DFT results

- InSe(0001) (P6₃/mmc) with a Cr(100) overlayer: r2SCAN+rVV10 (remark: this method failed a lab check: work of separation) ideal work of separation (W_sep) 1.23 J/m²
- double-layer Mn(OH)₂: r2SCAN+rVV10 work of adhesion (W_ad) 0.578 J/m², tangential interface stiffness (K_t) 58.3 GPa/nm, vertical gap between the layers' outermost atomic centres 0.523 Å
- MoTeS on ZrSeS: r2SCAN+rVV10 with HSE06 band edges barrier height for electrons going from ZrSeS to MoTeS 0.114 eV
- TaN(10-10) (P-6m2) on LiZnN(110), coincidence cell 2: r2SCAN+rVV10 with HSE06 band edges (remark: this method failed a lab check: a barrier's change between two metals on one substrate) n-type Schottky barrier 0.621 eV, p-type Schottky barrier 1.28 eV